Computed values

V2Rh2Ge9 [Imm2], (010) surface | DFT (r2SCAN) (remark: may be polar) | γ_surf: 0.96 J m-2
GaN, temperature: 300 | Boltzmann equation in the hybrid HSE06 | average κL at room temperature (HSE06, BTE): 235.80 W/m·K | lattice thermal conductivity along the least conductive direction at room temperature (BTE, HSE06): 232.57 W/m·K | ratio of κL along the most conductive direction to that along the least conductive at room temperature (Boltzmann transport, HSE06): 1.02 | phonon ⟨Γ/ω⟩ at room temperature (HSE06, BTE): 0.20 % | wave-like tunneling fraction of κL at room temperature from the Boltzmann transport equation with HSE06: 0.00 % [measured: thermal conductivity = 210 W/(m K) (hexagonal)]
Mg₃TeSe₂ [P6₃/mmc] | hybrid DFT (HSE06) | computed minimum direct energy gap: 2.18 eV
Ta3Os [P4/mmm] | DFT (r2SCAN) | computed Eg: 0.00 eV